Computed values

Formula & Space group & Case & Theory & Remark & Transverse orbital magnetoresistance Δρ/ρ (averaged over three axes, with field times mean free path at 100 T nm) [%] & Transverse orbital magnetoresistance Δρ/ρ (averaged over three axes, with field times mean free path at 1000 T nm) [%] & Longitudinal orbital magnetoresistance Δρ/ρ (averaged over three axes, with field times mean free path at 100 T nm) [%] & Longitudinal orbital magnetoresistance Δρ/ρ (averaged over three axes, with field times mean free path at 1000 T nm) [%] \\
\hline
AuAl & #11 & r2SCAN cell and atomic positions, with c > a > b & r2SCAN + Boltzmann transport with a constant mean free path & not checked against measurements & 2.1 & 45 & 0.72 & 15 \\
Pt$_{2}$Ga$_{3}$ & #164 & r2SCAN-optimized geometry & r2SCAN + spin-orbit coupling + Boltzmann transport with a constant mean free path & not checked against measurements & 0.81 & 28 & 0.33 & 9.0 \\
La2InSi2 & Pbam & r2SCAN structure, axes c < a < b & PBEsol + Boltzmann transport with a constant mean free path & not checked against measurements & 2.8 & 50 & 1.2 & 20 \\
Li$_{4}$La$_{3}$Ge$_{4}$ & #71 & r2SCAN-relaxed structure, a < b < c & HSE06 + Boltzmann transport with a constant mean free path & not checked against measurements & 2.9 & 58 & 1.1 & 17 \\
SrOs2P2 & I4/mmm & r2SCAN structure & PBEsol + Boltzmann transport with a constant mean free path & not checked against measurements & 0.37 & 20 & 0.052 & 1.9 \\
B20 RhSn & - & r2SCAN-optimized geometry & PBEsol + Boltzmann transport with a constant mean free path & not checked against measurements & 2.3 & 110 & 0.48 & 11 \\
Hf$_{2}$Rh & #227 & r2SCAN-optimized geometry & PBEsol + Boltzmann transport with a constant mean free path & not checked against measurements & 3.0 & 52 & 0.89 & 11 \\
Rh2MoO6 & P42/mnm & r2SCAN structure & r2SCAN + spin-orbit coupling + Boltzmann transport with a constant mean free path & not checked against measurements; it has a gap, or nearly one, in some functional, so may be no metal & 0.82 & 46 & 0.13 & 4.6 \\
Zr$_{5}$ZnSb$_{3}$ & #193 & r2SCAN-optimized geometry & r2SCAN + spin-orbit coupling + Boltzmann transport with a constant mean free path & not checked against measurements & 4.1 & 57 & 1.5 & 18 \\
Zr$_{5}$AgSb$_{3}$ & #193 & r2SCAN-optimized geometry & r2SCAN + spin-orbit coupling + Boltzmann transport with a constant mean free path & not checked against measurements & 3.3 & 66 & 1.3 & 20 \\
HfIrGe & #62 & r2SCAN cell and atomic positions, with c > a > b & r2SCAN + Boltzmann transport with a constant mean free path & not checked against measurements & 1.0 & 33 & 0.76 & 20 \\
Mo$_{2}$IrB$_{2}$ & #58 & r²SCAN meta-GGA geometry, axes labelled b, a, c from longest to shortest & r2SCAN + Boltzmann transport with a constant mean free path & not checked against measurements & 2.8 & 54 & 1.1 & 19 \\
Pt$_{8}$In$_{2}$As & #123 & r2SCAN-optimized geometry & HSE06 + Boltzmann transport with a constant mean free path & not checked against measurements & 3.7 & 79 & 1.7 & 21 \\
1T''-niobium ditelluride & - & r2SCAN-optimized geometry with lattice parameters b < c < a & r2SCAN + Boltzmann transport with a constant mean free path & not checked against measurements; without dispersion, so weakly bound layers or chains may lie too far apart & 3.4 & 64 & 2.3 & 34 \\
B2 ruthenium aluminide & #221 & r2SCAN-optimized geometry & PBEsol + Boltzmann transport with a constant mean free path & not checked against measurements & 0.40 & 14 & 0.11 & 2.3 \\
SrSn$_{3}$ & #166 & r2SCAN-optimized geometry & PBEsol + Boltzmann transport with a constant mean free path & not checked against measurements & 5.5 & 86 & 2.8 & 35 \\